First-principles data

HgCdMg2Te4 (Cm), (010) surface plane, 7.0 Å film
functional: PET-OMat-S (machine-learned potential)
surface formation energy: 0.24 J m-2

C54 TiGe2 (Fddd), (100) surface plane, 6.3 Å film
functional: MACE-MPA-0 (machine-learned potential)
surface formation energy: 1.47 J m-2

PdSe2 (Pa-3), (010) surface, 12.5 Å film
functional: PBE
remark: doubtful: it includes the strain energy of another functional's geometry
surface formation energy: 0.09 J m-2

Nb3HfN4 (Imm2), (100) surface plane, 6.0 Å film
functional: PBE
surface formation energy: 2.39 J m-2

NiPtTi2Si2 (Pmc2_1), (010) surface plane, 7.2 Å film
functional: PBE
surface formation energy: 2.35 J m-2

Zn2MgO3 (Imm2), (010) surface plane, 4.9 Å film
functional: rigid-ion Morse (force field)
surface formation energy: 1.29 J m-2

Ti2ZrHfN4 (R-3m), (11-20) surface plane, 7.8 Å film
functional: PBE
surface formation energy: 2.61 J m-2

wurtzite MgO, (10-10) surface plane, 8.6 Å film
functional: PBE
remark: doubtful: it includes the strain energy of another functional's geometry
surface formation energy: 1.43 J m-2
measured: MgO (Fm-3m): mean surface energy = 1 J/m² (298 K, in vacuum)

NiPdSi2 (Pmn2_1), (010) surface plane, 10.7 Å film
functional: r2SCAN
surface formation energy: 1.78 J m-2

CoPdGe2 (P21), (100) surface, 4.8 Å film
functional: PBEsol
surface formation energy: 1.02 J m-2

AlRuTi2 (P4/mmm), (110) surface plane, 6.6 Å film
functional: MACE-MPA-0 (machine-learned potential)
surface formation energy: 1.77 J m-2

CrTiC2 (R-3m), (10-10) surface plane, 5.1 Å film
functional: PET-OMat-S (machine-learned potential)
surface formation energy: 2.71 J m-2

ZnCdNF (P3m1), (11-20) surface plane, 10.2 Å film
functional: PBEsol
surface formation energy: 0.65 J m-2

SrBiO2I (Cmcm), (100) surface, 8.8 Å film
functional: r2SCAN
surface formation energy: 0.92 J m-2

AgW3 (Pm-3m), (111) surface plane, 9.2 Å film
functional: WC
remark: doubtful: it includes the strain energy of another functional's geometry
surface formation energy: 2.66 J m-2

Ca2PbF6 (P-3m1), (10-10) surface plane, 13.7 Å film
functional: r2SCAN+rVV10+SOC
remark: doubtful: it includes the strain energy of another functional's geometry
surface formation energy: 0.79 J m-2

CoIrGeSi (P2_1), (100) surface plane, 13.8 Å film
functional: PBEsol
surface formation energy: 1.89 J m-2

Pb3S2Se (P-3m1), (11-20) surface, 8.4 Å film
functional: rev-vdW-DF2
remark: doubtful: it includes the strain energy of another functional's geometry
surface formation energy: 0.44 J m-2

TiCs2BrICl4 (I4mm), (100) surface plane, 3.7 Å film
functional: LDA
surface formation energy: 0.18 J m-2

CuCo2 (P2/m), (001) surface plane, 18.2 Å film
functional: PBEsol
surface formation energy: 1.99 J m-2

Hf6C5 (C2/m), (110) surface plane, 9.4 Å film
functional: PBEsol
remark: doubtful: it includes the strain energy of another functional's geometry
surface formation energy: 3.04 J m-2

MgAgAs-type SnAuSc, (110) surface plane, 11.3 Å film
functional: PET-MAD-S 1.6 (machine-learned potential)
surface formation energy: 1.40 J m-2

CuP2 (P21/c), (001) surface, 3.5 Å film
functional: MACE-MPA-0 (machine-learned potential)
surface formation energy: 0.65 J m-2

hcp Ag, (0001) surface plane, 9.4 Å film
functional: PET-MAD-S 1.6 (machine-learned potential)
surface formation energy: 0.90 J m-2
measured: Ag (Fm-3m): mean surface energy = 1.14 J/m²

InScYN3 (I4mm), (110) surface plane, 9.4 Å film
functional: r2SCAN+rVV10
surface formation energy: 1.21 J m-2

zinc-blende AlSb, (110) surface plane, 6.5 Å film
functional: PBEsol+D3
surface formation energy: 0.80 J m-2

face-centered cubic Sn, (111) surface plane, 13.9 Å film
functional: PBEsol
surface formation energy: 0.38 J m-2
measured: Sn (I41/amd): mean surface energy = 0.685 J/m² (at the melting point)

Al4P3As (Cm), (010) surface plane, 9.8 Å film
functional: PET-OMat-S (machine-learned potential)
surface formation energy: 0.84 J m-2

ZrTiO4 (Pmn21), (100) surface, 5.9 Å film
functional: PBE+U
remark: doubtful: it includes the strain energy of another functional's geometry
surface formation energy: 0.38 J m-2

CuScTe2 (P3m1), (11-20) surface plane, 4.2 Å film
functional: PET-OMat-S (machine-learned potential)
surface formation energy: 0.28 J m-2

MgS (P6_3mc), (10-10) surface plane, 3.5 Å film
functional: PBE
surface formation energy: 0.72 J m-2

TiS2 (I-42d), (110) surface plane, 7.6 Å film
functional: PBEsol
remark: doubtful: the cells may differ in a second way, such as a distortion that only some of them made, so their differences needn't come from the stated change
surface formation energy: -0.18 J m-2